| Crystal | Space group | Case | Theory | Remark | Result |
|---|---|---|---|---|---|
| MoOS | P4/nmm, No. 129 | sheet, 1L nanosheet | DFT-LDA | - | DOS near E$_F$ (about ±0.2 eV) 0.493 states/eV per atom |
| WVS4 | P-6m2 | Ta substituting for W, 1 in 4 | MACE-MPA-0 (machine-learned potential) | doubtful: it includes the strain energy of another functional's geometry | substitutional energy -0.67 eV |
| ordered Sc$_{0.6}$Al$_{0.4}$N | C2/m, No. 12 | - | TPSS | doubtful: it includes the strain energy of another functional's geometry | ΔE$_f$ -1.63 eV per atom |
| CuPt-ordered In2AsSb | R3m | (11-20) surface, 4.5 Å film | r²SCAN | - | surface energy σ 0.39 J/m^2 |